Compound	Space group	Case	Functional	Remark	Result
NbW3	Fm-3m	point defect Nb_W^{×} (next to 4 Nb and 4 W), 32-atom cell, W-rich	MS1	doubtful: it includes the strain energy of another functional's geometry	formation energy 0.2 eV
CdSnSiO5	C2/c	point defect In_Si, 1 in 4	HLE17	-	net spin moment of the cell 0.997 μB; largest spin moment on one atom 0.259 μB